{"formula": "HfO2(001) (monoclinic, aminated, 3.8 bridging NH2 + 3.8 bridging OH per nm²)", "case": "Mo atom (bonded to 6 F, and to O of the surface) of intact adsorbed MoF6, θ = 0.95 nm⁻²", "xc": "r²SCAN+rVV10", "remark": "the surface is metastable, as it has a lower form; at best metastable, as a reacted form is lower", "smallest bonded Mo–F distance [Å]": 1.84, "longest Mo–F bond [Å]": 2.09, "bond length between adsorbate Mo and surface O [Å]": 1.87, "z − z(top heavy atom of the adsorbate-free surface) [Å]": 1.6}